Within HSE06 on r2SCAN+rVV10 geometries, a freestanding Hf0.5Zr0.5O2 membrane with (100) faces and 6 cation layers, derived from the antipolar orthorhombic Pbca polymorph (indexed on a 10.0 × 5.2 × 5.1 Å cell, Hf and Zr in alternate planes, with 1 × (3 O replaced by 2 N) on each face per 27 Å² cell) (remark: this method missed its lab check; the k-mesh can miss a band edge) is found to have an ionization energy (IE) from the bulk VBM to the higher of the two faces' vacuum levels of 8.22 eV and an ionization energy from the bulk VBM at the surface with the lower vacuum level of 6.76 eV.